{"formula": "vacancy-compensated Sc-doped Pca2₁ HfO2, Sc on 6.25% of cation sites and vacancies on 1.56% of O sites", "case": "(001)-oriented film at +1% epitaxial strain, biaxial, one Hf30Sc2O63 special quasirandom structure, uniform switching in which polar layers become spacers and vice versa", "xc": "r²SCAN", "remark": "not checked against measurements", "switching barrier [meV per formula unit]": 31.4, "energy of the reversed state relative to the start, with the dopants left in place [meV per formula unit]": 8.8, "spontaneous polarization (half the charge switched along c) [μC/cm²]": 44.9}
{"formula": "Ti2AlN", "sg": "P6_3/mmc", "case": "MAX structure, stretched along [2-1-10] with every other stress component held at zero", "xc": "r²SCAN", "remark": "past the first instability in r2SCAN", "true tensile stress (at 20% tensile strain) [GPa]": 32.5, "true tensile stress (at 22.5% tensile strain) [GPa]": 34.1, "true tensile stress (at 25% tensile strain) [GPa]": 34.7, "true tensile stress (at 26.2% tensile strain) [GPa]": 34.4}
{"formula": "gas-phase dissociative ionization e⁻ + La(OEt)3 → La(OEt)2 + OEt⁺ (rearranged) + 2 e⁻", "xc": "ωB97M-V//ωB97X-D3(BJ)", "remark": "not checked against measurements", "thermochemical threshold energy at 0 K [eV]": 10.91}
{"formula": "amorphous-phase In2O3", "case": "In atom (neighbours O at 2.11, 2.13, 2.15, 2.19, 2.20 and 2.20 Å; nearest metal In at 3.18 Å; 2.55 Å from the defect) at interstitial H (charge +1; as a hydroxyl; nearest metals In at 2.5 Å, In at 2.6 Å, In at 2.6 Å, In at 3.0 Å and In at 3.4 Å)", "xc": "r²SCAN", "remark": "such values missed their lab check, which had only other elements; a learned potential made the glass", "quadrupole coupling C_Q of ¹¹⁵In [MHz]": 123, "field-gradient asymmetry η": 0.85}
{"formula": "In-Ga-O in the amorphous phase (In:Ga at. ratio 3:1)", "case": "O atom (bonded to 3 In and 1 Ga; 3.27 Å from the defect) at an O vacancy (charge 0; the missing O was bonded to 4 In; nearest metals In at 1.7 Å, In at 2.2 Å, In at 2.4 Å, In at 2.8 Å and In at 3.3 Å)", "xc": "LAK on r2SCAN geometries", "remark": "such values missed their lab check; a learned potential made the glass; it may ionize in a larger cell", "quadrupole coupling C_Q of ¹⁷O [MHz]": -3.50}
{"formula": "diamond (carbon)", "case": "Mg–S defect pair (Mg_C–S_C), charge 0, atom: C with 3 C at 1.47 to 1.55 Å and 1 Mg at 1.80 Å, 1.8 Å from the defect", "xc": "HSE06 ΔSCF on r2SCAN geometries", "remark": "such values missed their lab check; one k-point can split like atoms by about 0.3 eV", "core-level C 1s binding-energy shift (relative to the perfect crystal) [eV]": -2.94}
{"formula": "Zn-Ge co-doped h-BN-like AlN (4.17% Zn, 4.17% Ge of cation sites), constrained to be planar", "case": "zero pressure, one Al44Zn2Ge2N48 SQS", "xc": "HSE06 on r2SCAN+rVV10 geometries", "remark": "this method missed its lab check", "computed band gap (counting any defect levels) [eV]": 4.12}
{"formula": "niobium(IV) carbide", "sg": "Fm-3m", "case": "Zn solute, element-rich limits at μ_i = μ_i(pure element) or where a vacancy formation energy reaches zero, other compounds neglected", "xc": "r²SCAN", "remark": "not checked against measurements; this route is in doubt", "equilibrium activation energy of diffusion as an interstitial, from its most stable site (Nb-rich) [eV]": 6.59, "equilibrium activation energy of diffusion as an interstitial, from its most stable site (C-rich) [eV]": 6.65}
{"formula": "zinc-blende ZnS", "case": "Ge replacing S", "xc": "r²SCAN", "remark": "the spin is unsure", "unpaired electrons (charge +4)": 0.0, "unpaired electrons (charge +2)": 0.0, "unpaired electrons (charge 0)": 2, "unpaired electrons (charge -1)": 1, "unpaired electrons (charge -2)": 0.0}
{"formula": "TiN/o-Hf0.5Zr0.5O2/TiN stack in short circuit ((001)-oriented Pca2_1 film, Ti-terminated (111) electrodes)", "case": "8 cation planes thick, ordered alloy, rock-salt TiN strained to fit the film, abrupt single-domain model, polarization counted from cubic fluorite, with V in place of all the outermost cations and 1/2 O added for each outermost cation at its top interface, polarized toward the top interface", "xc": "RPBE on r2SCAN+rVV10 geometries", "remark": "the same calculation in HSE06 missed its lab check; sensitive to spin", "electron barrier (interface that the polarization points away from) [eV]": 0.92, "electron barrier (interface that the polarization points toward) [eV]": 1.73, "hole barrier (interface that the polarization points away from) [eV]": 3.25, "hole barrier (interface that the polarization points toward) [eV]": 2.44}
{"formula": "one Sb adatom at the A step of Pd(111), the step with a square microfacet", "xc": "PBEsol", "energy at the step's foot relative to the terrace [eV]": -1.003}
{"formula": "CH3CH(CH3)OH(ad) → CH3C(CH3)OH(ad) + H(ad) on EtCp/Ir(111) (EtCp precoverage 1.9 × 10¹⁴ cm⁻²)", "case": "A = 1.61 nm²", "xc": "rev-vdW-DF2", "remark": "this method missed its lab check on clean surfaces' barriers", "activation barrier from the adsorbed reactant [eV]": 0.81}
{"formula": "a-In–Ga–Zn–O with cation ratio In:Ga:Zn = 3:2:1", "case": "O atom (bonded to 2 In and 1 Ga; to 2 In, 1 Ga and 1 Zn without the defect; 2.58 Å from the defect) at an O vacancy holding one H (charge -1; as H on metal; the missing O was bonded to 1 In, 1 Ga and 1 Zn; nearest metals In at 1.9 Å, Ga at 2.0 Å, Zn at 2.4 Å, In at 2.5 Å and Ga at 3.0 Å)", "xc": "HSE06 on r2SCAN geometries", "remark": "such values missed their lab check; a learned potential made the glass; it may ionize in a larger cell; metals trap two of the electrons, and in HSE06 such forms are almost never as stable as charge +1; includes a lasting rearrangement of the glass", "quadrupole coupling C_Q of ¹⁷O [MHz]": 2.51}
{"formula": "Si(100)-(2×1) with Cl-saturated dimers (1 Cl on each dimer Si)", "case": "one impact of a neutral 50 eV Ar atom, incident at 30° from the normal, on a line that passes 1.19 Å from Cl 1.9 Å above the top and 1.03 Å from Si 1.2 Å below the top, slab at 0 K, depths below the host's highest atom, negative above it", "xc": "r2SCAN molecular dynamics", "remark": "one trajectory, not a mean", "kinetic energy of the slab (at 340 fs) [eV]": 13.56, "kinetic energy of the slab (at 466 fs) [eV]": 11.12}
{"formula": "hexagonal wurtzite AlN with 8.33% anion-site P doping", "case": "stress-free conditions, Al48P4N44 computational cell, concerted polarization reversal of the whole cell via the layered hexagonal geometry", "xc": "LDA", "remark": "the same calculation in r2SCAN+rVV10 missed its lab check; real films switch at far lower fields", "intrinsic coercive field from the path's steepest slope (forward) [MV/cm]": 37.7, "intrinsic coercive field from the path's steepest slope (backward) [MV/cm]": 37.7}
{"formula": "the reaction SiCl3I* → SiCl3* + I* on Co/Si-terminated CoSi2(110)", "xc": "optB88-vdW//rev-vdW-DF2", "remark": "not checked against measurements", "reaction energy (each species adsorbed separately) [eV]": -1.16}
{"formula": "bare TiC(100)", "case": "ordered monolayer of the carboxylic acid C13H26O2 (R-COOH → RCOO* + ½ H2, R = dodecyl), 3.57 molecules per nm², 1 per cell", "xc": "rev-vdW-DF2", "remark": "this kind of calculation missed its lab check; such tilts were far too large", "tilt of the tails from the surface normal [degrees]": 50}
{"formula": "the aqueous cleavage of the Cd-Te bond of Cd(OH)(H2O)2-TeH (a cluster model of CdTe) by acid hydrolysis with H3O⁺", "case": "3 further explicit waters, etchant at 1 mol/L, hydrolysis", "xc": "r2SCAN-D4/SMD//B3LYP-D4", "remark": "this method missed its lab check; the metal has fewer neighbors than in many solids, so may react far more easily than its film; the metal may hold too few waters; ωB97M-V's barriers on metals are below measured ones", "Gibbs energy barrier at 25 °C (largest rise from the reactants or any minimum reached first) [kJ/mol]": 52.2, "log10 of the Eyring rate per bond in s⁻¹ (25 °C, 1 mol/L of etchant)": 3.7}
{"formula": "In-Zn-O in the amorphous phase (In:Zn at. ratio 2:1)", "case": "O atom (bonded to 3 In; 1.73 Å from the defect) at interstitial H (charge +1; as a hydroxyl; nearest metals In at 2.6 Å, In at 2.7 Å, In at 3.0 Å, In at 3.1 Å and In at 3.1 Å)", "xc": "r²SCAN", "remark": "not checked against measurements; a learned potential made the glass; includes a lasting rearrangement of the glass; without the cell's charged background, about 0.2 eV higher per unit of positive charge; with the core hole its sign may differ", "initial-state O 1s binding-energy shift (relative to its element's mean in the defect-free film) [eV]": -0.10, "initial-state O 1s binding-energy shift (relative to the same atom without the defect) [eV]": 0.29}
{"formula": "short-circuited Mo(110)/HfO2(001)/Mo(110) capacitor with a polar Pca2_1 film", "case": "8 cation planes, bcc Mo electrodes strained to the film, abrupt interfaces, single domain, P relative to cubic fluorite, top interface with 1/2 O removed and 1/2 N added per outermost cation, P pointing toward the top interface", "xc": "r2SCAN+rVV10", "remark": "not checked against measurements", "shift of the top interface's electron barrier from the stoichiometric interface's [eV]": -0.85}
{"formula": "prereaction complex for the ligand exchange HfH2Cl2(g) + AlH3(g) → HfH3Cl(g) + AlH2Cl(g)", "case": "total electron spin 0", "xc": "ωB97X-D3(BJ)", "Al-Cl distance (bond that the reaction forms) [Å]": 4.26, "Al-Cl Mayer bond order (bond that the reaction forms)": 0.00}
{"formula": "fluorinated monoclinic HfO2(-111), with 18.3 F per nm²", "case": "reaction Hf* + 4 F* + 4 SiBr4(g) → Hf vacancy + HfBr4(g) + 4 SiFBr3(g) at a top Hf atom (originally bonded to 6 F; already out on the surface, 6.3 Å from its lattice site), in a rebuilt form of the surface, 1.31 nm² cell", "xc": "rev-vdW-DF2//r2SCAN+rVV10", "remark": "r2SCAN+rVV10 missed its lab check on which materials etch; the surface has many rebuilt forms, and lower ones may exist; the surface is metastable, as it has a lower form", "overall reaction energy per atom removed [eV]": 0.97}
{"formula": "zinc-blende indium(III) phosphide", "sg": "F-43m", "case": "N–P defect pair (N_P–P_In), charge +1, spin 1/2, about C3v symmetry, nucleus: P with 3 P at 2.26 Å, part of the defect, 3.23 Å from the atom with the most spin", "xc": "PBEsol on HSE06 geometries", "remark": "this charge is never the stable one; the isotropic part lacks core polarization; in a test radical the isotropic part was over 25% off the all-electron value", "isotropic ³¹P hyperfine coupling a [MHz]": 504, "axial ³¹P hyperfine coupling b (A∥ = a + 2b) [MHz]": 26.4}
{"formula": "Ru(0001), with a quarter layer of O in hcp hollows (2×2)", "case": "band of the antisymmetric W-F stretch of F bonded to W (one mode per cell) at the reacting site after the step WF6 → WF5* + F*, 1.0 nm² cell", "xc": "r2SCAN+rVV10", "remark": "the product may have lower forms", "mean length of the stretching bonds [Å]": 1.833, "Cartesian force constant between the bond's two atoms (along the bond) [eV/Å²]": 30.1}
{"formula": "subsurface interstitial O under the Si-terminated PtSi(011) surface", "case": "axes b < a < c, 1.3 O atoms/nm², most stable site up to 2.37 Å deep", "xc": "rev-vdW-DF2", "remark": "metastable, as a structure with a displaced host atom lies lower", "height of O above the clean surface's top atoms [Å]": -2.64, "distance from O to the nearest Si [Å]": 1.71, "Bader charge of O [e]": -1.52}
{"formula": "a 5-atom Nb cluster on bare wurtzite ZnO(10-10)", "case": "lowest form found, unreacted with the surface", "xc": "r2SCAN+rVV10", "remark": "this method missed its lab check; a larger cell may hold a lower, longer shape; rests on an intact structure that is metastable against reacting with the surface; the flat form isn't level", "binding energy per atom against isolated adatoms (positive if bound) [eV]": 1.46, "energy to detach one atom as an isolated adatom [eV]": 1.72, "energy per atom relative to the bulk metal [eV]": 1.87, "binding energy per atom against free atoms (positive if bound) [eV]": 4.89, "energy to split into adsorbed clusters of 3 and 2 atoms [eV]": 1.16}
{"formula": "vapor-phase conversion of ReF6 and Al(CH3)2Cl into ReClF5 and Al(CH3)2F by exchange of ligands", "xc": "ωB97X-D3(BJ)", "reaction entropy at 298 K and 1 bar [J/(mol K)]": 11.3, "zero-point contribution to the reaction enthalpy [kJ/mol]": 1.1}
{"formula": "adsorbed C2H5 on Mo(110) with preadsorbed (CH3)3CN at 2.9 per nm²", "case": "A = 1.75 nm²", "xc": "RPBE//rev-vdW-DF2", "remark": "the same calculation in rev-vdW-DF2 missed its lab check on clean surfaces", "formation energy (against CH4(g) and H2(g)) [eV]": 2.09}
{"formula": "Al7BN8", "sg": "Cm", "case": "interstitial Ta atom, ordered compound, μ_i set to the pure elements", "xc": "HSE06", "remark": "a lower state may be missing; the guest may have taken a host atom's site; a hybrid suits this metal reservoir poorly; not checked against measurements", "formation energy with Fermi level in mid gap [eV]": 3.45, "most stable charge with Fermi level in mid gap [e]": 3, "formation energy with Fermi level at valence band top (charge +3) [eV]": -4.12, "formation energy with Fermi level at valence band top (charge +2) [eV]": -1.55}
{"formula": "WZ ZnO(0001) between (0001)-oriented cobalt plates with no voltage across them", "case": "8 cation planes thick, hcp Co strained to fit the film, abrupt single-domain model, at the interface that the polarization points toward", "xc": "r2SCAN+rVV10", "remark": "not checked against measurements; an electrode reconstructed", "distance from the film's outermost cations to the electrode's first plane [Å]": 2.30, "buckling of the electrode's first plane [Å]": 0.18, "Bader charge of the nearer half of the electrode [e/nm²]": -0.86, "mean magnetic moment in the electrode's first plane [μB]": 1.84, "mean Bader charge of the film's outermost O [e]": -1.24, "greatest height of the film's O beyond its outermost cations [Å]": -0.70}
{"formula": "CoSi", "sg": "P213", "case": "B20 structure, in tension along [111], other stresses relaxed", "xc": "r²SCAN", "transverse strain (along [2-1-1], at 30% tensile strain) [%]": -6.6}
{"formula": "intermediate of the Ti(OH)3-OTi(OH)3 + F⁻ reaction (Ti–O cleavage, aqueous, TiO2 cluster model)", "case": "4 further explicit waters, etchant at 1 mol/L, a path on which the metal first binds the new group; at this point: with the bond whole and a new group other than water on the metal", "xc": "B3LYP-D4/C-PCM", "Ti-O distance (bond to the leaving group) [Å]": 1.988, "Ti-F distance (new bond) [Å]": 1.902, "angle between the new bond and the bond to the leaving group [degrees]": 153}